First-principles data

According to r2SCAN+rVV10, a parallel-plate capacitor of wurtzite-type Al0.67Sc0.33N(0001) with both W(110) plates grounded (8 cation planes thick, ordered alloy with zigzag chains of the rarer cation, bcc W strained to fit the film, abrupt single-domain model, with 1/3 N added for each outermost cation at its top interface, polarized away from the top interface, planes counted from the interface that the polarization points away from) (remark: not checked against measurements) has an out-of-plane polar offset Δz(cation–anion) at cation plane 1 of 0.51 Å, an out-of-plane polar offset Δz(cation–anion) at cation plane 2 of 0.51 Å, an out-of-plane polar offset Δz(cation–anion) at cation plane 3 of 0.51 Å, an out-of-plane polar offset Δz(cation–anion) at cation plane 4 of 0.51 Å, an out-of-plane polar offset Δz(cation–anion) at cation plane 5 of 0.51 Å and an out-of-plane polar offset Δz(cation–anion) at cation plane 6 of 0.51 Å. According to r2SCAN+rVV10, an MFM capacitor at V = 0 (film: Pca21 ZrO2 (001), both electrodes: W (110)) (8 cation planes thick, bcc W strained to fit the film, abrupt single-domain model, polarization counted from cubic fluorite, with 1/2 O added and 1/2 H added for each outermost cation at its top interface, polarized away from the top interface, planes counted from the interface that the polarization points away from) (remark: not checked against measurements) has an out-of-plane polar offset Δz(cation–anion) at cation plane 1 of 0.32 Å, an out-of-plane polar offset Δz(cation–anion) at cation plane 2 of 0.30 Å, an out-of-plane polar offset Δz(cation–anion) at cation plane 3 of 0.31 Å, an out-of-plane polar offset Δz(cation–anion) at cation plane 4 of 0.31 Å, an out-of-plane polar offset Δz(cation–anion) at cation plane 5 of 0.32 Å and an out-of-plane polar offset Δz(cation–anion) at cation plane 6 of 0.32 Å. At the r2SCAN+rVV10 level, a short-circuited capacitor of tetragonal P4mm BaTiO3 (001) between a SrO-terminated SrRuO3(001) bottom electrode and a SrO-terminated SrVO3(001) top electrode (17 cation planes thick, ending in TiO2, cubic perovskite SrRuO3 and cubic perovskite SrVO3 strained to fit the film, abrupt single-domain model, polarized away from the top interface, planes counted from the interface that the polarization points away from) (remark: not checked against measurements) shows an out-of-plane polar offset Δz(cation–anion) at cation plane 1 of 0.14 Å, an out-of-plane polar offset Δz(cation–anion) at cation plane 2 of 0.11 Å, an out-of-plane polar offset Δz(cation–anion) at cation plane 3 of 0.12 Å, an out-of-plane polar offset Δz(cation–anion) at cation plane 4 of 0.11 Å, an out-of-plane polar offset Δz(cation–anion) at cation plane 5 of 0.12 Å and an out-of-plane polar offset Δz(cation–anion) at cation plane 6 of 0.10 Å. According to r2SCAN+rVV10, a shorted capacitor of wurtzite Al0.67Sc0.33N (0001) on W(110) and under Al(111) (8 cation planes thick, ordered alloy with zigzag chains of the rarer cation, bcc W and fcc Al strained to fit the film, abrupt single-domain model, polarized toward the top interface, planes counted from the interface that the polarization points away from) (remark: not checked against measurements) has an out-of-plane polar offset Δz(cation–anion) at cation plane 1 of 0.53 Å, an out-of-plane polar offset Δz(cation–anion) at cation plane 2 of 0.51 Å, an out-of-plane polar offset Δz(cation–anion) at cation plane 3 of 0.51 Å, an out-of-plane polar offset Δz(cation–anion) at cation plane 4 of 0.51 Å, an out-of-plane polar offset Δz(cation–anion) at cation plane 5 of 0.51 Å and an out-of-plane polar offset Δz(cation–anion) at cation plane 6 of 0.50 Å. According to r2SCAN+rVV10, an MFM capacitor at V = 0 (film: Pca21 HfO2 (111), both electrodes: Ru (0001)) (6 cation planes thick, hcp Ru strained to fit the film, abrupt single-domain model, polarization counted from cubic fluorite, with 1 O added for each outermost cation at its top interface, polarized toward the top interface, planes counted from the interface that the polarization points away from) (remark: not checked against measurements) has an out-of-plane polar offset Δz(cation–anion) at cation plane 1 of 0.18 Å, an out-of-plane polar offset Δz(cation–anion) at cation plane 2 of 0.21 Å, an out-of-plane polar offset Δz(cation–anion) at cation plane 3 of 0.20 Å, an out-of-plane polar offset Δz(cation–anion) at cation plane 4 of 0.20 Å, an out-of-plane polar offset Δz(cation–anion) at cation plane 5 of 0.19 Å and an out-of-plane polar offset Δz(cation–anion) at cation plane 6 of 0.20 Å. According to r2SCAN+rVV10, an MFM capacitor at V = 0 (film: Pca21 HfO2 (111), both electrodes: Co (0001)) (6 cation planes thick, hcp Co strained to fit the film, abrupt single-domain model, polarization counted from cubic fluorite, planes counted from the interface that the polarization points away from) (remark: not checked against measurements; an electrode reconstructed) has an out-of-plane polar offset Δz(cation–anion) at cation plane 1 of 0.16 Å, an out-of-plane polar offset Δz(cation–anion) at cation plane 2 of 0.17 Å, an out-of-plane polar offset Δz(cation–anion) at cation plane 3 of 0.18 Å, an out-of-plane polar offset Δz(cation–anion) at cation plane 4 of 0.17 Å, an out-of-plane polar offset Δz(cation–anion) at cation plane 5 of 0.18 Å and an out-of-plane polar offset Δz(cation–anion) at cation plane 6 of 0.23 Å. According to r2SCAN+rVV10, a parallel-plate capacitor of wurtzite-type Zn0.67Mg0.33O(0001) with both Ta(110) plates grounded (8 cation planes thick, ordered alloy with zigzag chains of the rarer cation, bcc Ta strained to fit the film, single domain, planes counted from the interface that the polarization points away from) (remark: not checked against measurements; an interface reacted) has an out-of-plane polar offset Δz(cation–anion) at cation plane 1 of 1.24 Å, an out-of-plane polar offset Δz(cation–anion) at cation plane 2 of 0.62 Å, an out-of-plane polar offset Δz(cation–anion) at cation plane 3 of 0.61 Å, an out-of-plane polar offset Δz(cation–anion) at cation plane 4 of 0.61 Å, an out-of-plane polar offset Δz(cation–anion) at cation plane 5 of 0.61 Å and an out-of-plane polar offset Δz(cation–anion) at cation plane 6 of 0.60 Å. At the r2SCAN+rVV10 level, a shorted capacitor of wurtzite Al0.67Sc0.33N (0001) between Al(111) electrodes (8 cation planes thick, ordered alloy with zigzag chains of the rarer cation, fcc Al strained to fit the film, abrupt single-domain model, polarized from bottom to top, with one N vacancy in the outermost layer at the bottom interface, one per 55 Å², neutral cell, planes counted from the interface that the polarization points away from) (remark: not checked against measurements; an electrode reconstructed) shows an out-of-plane polar offset Δz(cation–anion) at cation plane 1 of 0.45 Å, an out-of-plane polar offset Δz(cation–anion) at cation plane 2 of 0.51 Å, an out-of-plane polar offset Δz(cation–anion) at cation plane 3 of 0.52 Å, an out-of-plane polar offset Δz(cation–anion) at cation plane 4 of 0.51 Å, an out-of-plane polar offset Δz(cation–anion) at cation plane 5 of 0.51 Å and an out-of-plane polar offset Δz(cation–anion) at cation plane 6 of 0.51 Å.